NiAl in Pm-3m, No. 221, randomly distributed substitutional Sb on Al sites, 2.8 defects per 100 lattice sites, i.e. 6% of the Al sublattice
functional: GGA-PBEsol
minimum interatomic distance r_min for Sb-Sb pairs: 3.09 Å
closest Sb···Al contact: 2.82 Å
closest Sb···Ni contact: 2.50 Å
minimum interatomic distance r_min for Al-Al pairs: 2.75 Å
closest Al···Ni contact: 2.39 Å
minimum interatomic distance r_min for Ni-Ni pairs: 2.71 Å